| formula | space group | theory | result |
|---|---|---|---|
| Au2ZnSnSTe3 | Cm | AM05 | DOS within ~0.2 eV of E<sub>F</sub> 0.165 states/eV per atom |
| AuCu<sub>2</sub>Zn | I-4m2, #119 | DFT-r2SCAN | DOS within ~0.2 eV of E<sub>F</sub> 0.279 states/eV per atom; mean Fermi velocity ⟨v<sub>F</sub>⟩ 11.73 10⁵ m/s |